First-principles data

Crystal; Symmetry; measured; Functional; Remark; Result
C2H6Se6; P21/c; -; r2SCAN+D3(BJ); -; "density 3.208 g/cm³; mean distance to the nearest neighbour 1.520 Å; lattice constant a 8.875 Å; lattice constant b 4.117 Å; lattice constant c 15.20 Å; β of the conventional cell 110.1 °"
HfZr2N; Cmmm; -; r2SCAN; -; "density 8.763 g/cm³; mean distance to the nearest neighbour 2.242 Å; lattice constant a 4.717 Å; lattice constant b 9.301 Å; lattice constant c 3.239 Å; mean distance from the Zr site to its 2 nearest neighbours 2.204 Å"
Zn2HgS2Te; Imm2; -; PBEsol; -; "density 6.111 g/cm³; mean distance to the nearest neighbour 2.413 Å; lattice constant a 4.024 Å; lattice constant b 12.34 Å; lattice constant c 5.726 Å; mean distance from the Zn site to its 4 nearest neighbours 2.420 Å"
BaSb; Fm-3m; -; r2SCAN; -; "density 4.832 g/cm³; mean distance to the nearest neighbour 3.544 Å; lattice constant a 7.089 Å; shortest distance from Ba to another atom 3.544 Å"
Ru5Mn3; I4/mmm; -; PBEsol; not the ground state; "density 11.15 g/cm³; mean distance to the nearest neighbour 2.558 Å; lattice constant a 3.696 Å; lattice constant c 14.61 Å; mean distance from the Ru site to its 8 nearest neighbours 2.592 Å"
FePt2Pd6; C2/m; -; r2SCAN; -; "density 13.57 g/cm³; mean distance to the nearest neighbour 2.702 Å; lattice constant a 8.691 Å; lattice constant b 3.895 Å; lattice constant c 8.243 Å; β of the conventional cell 107.9 °"
ScCu5Au4; C2/m; -; r2SCAN; -; "density 12.89 g/cm³; mean distance to the nearest neighbour 2.679 Å; lattice constant a 8.324 Å; lattice constant b 3.999 Å; lattice constant c 8.937 Å; β of the conventional cell 95.10 °"
Cu3TeSe3Br; R3m; -; r2SCAN; -; "density 5.623 g/cm³; mean distance to the nearest neighbour 2.430 Å; lattice constant a 7.769 Å; lattice constant c 10.76 Å; mean distance from the Cu site to its 4 nearest neighbours 2.447 Å"
La2Pd4Pt2Al; C2/m; -; r2SCAN; -; "density 10.85 g/cm³; mean distance to the nearest neighbour 2.620 Å; lattice constant a 9.877 Å; lattice constant b 5.757 Å; lattice constant c 6.221 Å; β of the conventional cell 104.3 °"
KAlSeTe; P2221; -; r2SCAN; -; "density 3.493 g/cm³; mean distance to the nearest neighbour 2.677 Å; lattice constant a 7.523 Å; lattice constant b 7.529 Å; lattice constant c 9.155 Å"
V7Mn; I4/mmm; -; r2SCAN; -; "density 6.676 g/cm³; mean distance to the nearest neighbour 2.535 Å; lattice constant a 4.163 Å; lattice constant c 11.81 Å; mean distance from the Mn site to its 8 nearest neighbours 2.527 Å"
BaSnO3; R-3m; BaSnO3 (cubic, Pm-3m): density = 7.24 g/cm³ (298 K); HSE06; -; "density 6.563 g/cm³; mean distance to the nearest neighbour 2.227 Å; lattice constant a 5.921 Å; lattice constant c 22.80 Å; mean distance from the Sn site to its 6 nearest neighbours 2.063 Å"